r2SCAN predicts that Ta at the Σ9 (114)[1-10] symmetric tilt grain boundary in bcc Mo (substituting on the most open Mo site, one solute atom per 0.84 nm²) (remark: this method missed its lab check) has an energy of the segregated solute minus that of the solute on a substitutional site in bulk Mo of -0.40 eV.